Calculated properties

1. Sn$_{4}$HfS$_{4}$Se$_{6}$ (P3m1, #156): HSE06+D3(BJ) calculated smallest direct gap 1.810 eV
2. ZrNbTiN$_{3}$ (P6$_{3}$22, #182): rSCAN formation energy from the elements -1.46 eV per atom